Simulation summary

r2SCAN meta-GGA run on Hf (space group P6₃/mmc), Pb substituting for Hf at the I2 intrinsic stacking fault on (0001) (remark: this method missed its lab check) finished: change in fault energy per 1% of sites, estimated for a dilute random solid solution = -33.1 mJ/m²